r²SCAN run on Ni3Be2Zn [P4/mmm] finished: line resistivity at 8 nm linewidth and 300 K (square cross-section, r2SCAN with any spin-orbit coupling correction) = 24.3 μΩ-cm, electron transport relaxation time τtr at room temperature (Drude model, r2SCAN, incl. any SOC correction) = 29.5 fs, ρph(77 K) from Ziman's resistivity formula = 0.55 μΩ-cm, r2SCAN plasma energy including any spin-orbit correction = 5.50 eV, relative increase in electron-phonon resistivity with temperature at room temperature in r²SCAN (spin-orbit correction included, if any) = 0.416 % per K, r2SCAN electrical resistivity anisotropy ratio (max/min, including any SOC correction) = 1.03
r²SCAN run on Zr₃Al₃N [Fd3̄m, no. 227] finished: line resistivity at 8 nm linewidth and 300 K (square cross-section, r2SCAN with any spin-orbit coupling correction) = 102.5 μΩ-cm, Drude scattering time τ at room temperature = 11.1 fs, ρph(77 K) from Ziman's formula (r2SCAN, with any SOC correction) = 7.73 μΩ-cm, r2SCAN plasma frequency = 2.44 eV, relative increase in electron-phonon resistivity with temperature at room temperature in r²SCAN (spin-orbit correction included, if any) = 0.402 % per K, r2SCAN electrical resistivity anisotropy ratio (max/min, including any SOC correction) = 1.00